Task: estimate the EAM (force field) result for Co4NiAg3 (space group Cmmm) (remark: doubtful: the cell and its end members may not have kept one structure).
Answer: energy of mixing from Ni5Ag3 and Co5Ag3 in the Cmmm structure 1.688 meV/atom